{"formula": "BiPd₂F₈", "sg": "C2/m, no. 12", "xc": "r²SCAN+rVV10", "elastic tensor component C44 [GPa]": 10.7, "elastic tensor component C55 [GPa]": 17.6, "elastic tensor component C66 [GPa]": 13.9, "elastic tensor component C15 [GPa]": -21.7, "elastic tensor component C25 [GPa]": 4.7, "elastic tensor component C35 [GPa]": -9.2}
{"formula": "Y₂MnCrO₆", "sg": "P2₁/c, no. 14", "xc": "r²SCAN+U", "elastic tensor component C46 [GPa]": 1.4}
{"formula": "YZrAg", "sg": "Cmcm, no. 63", "xc": "DFT (r2SCAN)", "elastic tensor component C44 [GPa]": 24.5, "elastic tensor component C55 [GPa]": 35.3, "elastic tensor component C66 [GPa]": 42.7}
{"formula": "La₈GaAl₂", "sg": "C2/m, no. 12", "xc": "DFT (r2SCAN)", "elastic tensor component C46 [GPa]": 1.8}
{"formula": "YCu2F6", "sg": "C2/m", "xc": "DFT (r2SCAN)", "elastic tensor component C11 [GPa]": 72.5, "elastic tensor component C12 [GPa]": 26.0, "elastic tensor component C13 [GPa]": 58.7, "elastic tensor component C22 [GPa]": 158, "elastic tensor component C23 [GPa]": 55.7, "elastic tensor component C33 [GPa]": 122}
{"formula": "K6MnS4", "sg": "P63mc", "xc": "r²SCAN+rVV10", "elastic tensor component C11 [GPa]": 45.8, "elastic tensor component C12 [GPa]": 19.8, "elastic tensor component C13 [GPa]": 17.9, "elastic tensor component C33 [GPa]": 34.1, "elastic tensor component C44 [GPa]": 13.5}
{"formula": "InTi3Se6", "sg": "R-3", "xc": "r²SCAN+rVV10", "elastic tensor component C11 [GPa]": 97.0, "elastic tensor component C12 [GPa]": 22.7, "elastic tensor component C13 [GPa]": 8.9, "elastic tensor component C33 [GPa]": 24.3, "elastic tensor component C44 [GPa]": 9.3, "elastic tensor component C14 [GPa]": -0.1}
{"formula": "Hf₂NbVGe₂", "sg": "Immm, no. 71", "xc": "DFT (r2SCAN)", "elastic tensor component C11 [GPa]": 208, "elastic tensor component C12 [GPa]": 157, "elastic tensor component C13 [GPa]": 93.5, "elastic tensor component C22 [GPa]": 237, "elastic tensor component C23 [GPa]": 104, "elastic tensor component C33 [GPa]": 316}
{"formula": "Ag₂Au₂Bi", "sg": "C2/m, no. 12", "xc": "DFT (r2SCAN)", "elastic tensor component C44 [GPa]": 20.1, "elastic tensor component C55 [GPa]": 15.5, "elastic tensor component C66 [GPa]": 19.0, "elastic tensor component C15 [GPa]": 0.3, "elastic tensor component C25 [GPa]": -7.7, "elastic tensor component C35 [GPa]": -3.2}
{"formula": "Zr₃PdGa₃", "sg": "C2/m, no. 12", "xc": "DFT (r2SCAN)", "elastic tensor component C46 [GPa]": -0.2}
{"formula": "Fe4CuZn5", "sg": "P4/mmm", "xc": "DFT (r2SCAN)", "elastic tensor component C11 [GPa]": 286, "elastic tensor component C12 [GPa]": 24.2, "elastic tensor component C13 [GPa]": 102, "elastic tensor component C33 [GPa]": 191, "elastic tensor component C44 [GPa]": 80.2, "elastic tensor component C66 [GPa]": 11.5}
{"formula": "Dy₂Si₂O₇", "sg": "P1̄, no. 2", "xc": "DFT (r2SCAN)", "elastic tensor component C44 [GPa]": 30.1, "elastic tensor component C55 [GPa]": 59.8, "elastic tensor component C66 [GPa]": 58.3, "elastic tensor component C14 [GPa]": -0.1, "elastic tensor component C15 [GPa]": -21.1, "elastic tensor component C16 [GPa]": -8.0}